DFT results

Q: What does r2SCAN give for the (102) surface plane of tetragonal Nd₂Rh₂Pd₄B [P4/mmm]?
A: The surface energy per unit area is 1.72 J/m2.

Q: What does r2SCAN give for the (101) surface plane of orthorhombic NaAg₂In₅ [Immm]?
A: The surface energy per unit area is 0.49 J/m2.

Task: estimate the r2SCAN result for the (110) surface plane of monoclinic Sr₄V₄O₁₁ [C2/m] (remark: perhaps lowered by a distortion).
Answer: surface energy per unit area 1.12 J/m2

Task: estimate the r2SCAN result for the (011) surface plane of orthorhombic Ti₃Mn [Immm] (spin-unpolarized).
Answer: surface energy per unit area 2.25 J/m2